{"formula": "Cd5S4Se", "sg": "I-4", "xc": "HISS+SOC", "calculated lowest direct band-gap energy E_dir [eV]": 2.334, "direction-averaged hole mass mh (harmonic mean) [mₑ]": 0.381}